With rev-vdW-DF2, we obtain for the Mo(PF3)2 adsorbate on the mixed molybdenum/nitrogen termination of beta-Mo2N(001) (remark: some starts fell apart, so it may be short-lived) a minimum adsorbate–surface Mo–N distance of 2.10 Å, a nearest-neighbour distance from adsorbate Mo to surface Mo of 2.28 Å, a minimum adsorbate–surface F–Mo distance of 2.31 Å, an adsorbate Mo–P bond length of 2.30 Å and a largest F-P bond length inside the adsorbate of 1.70 Å.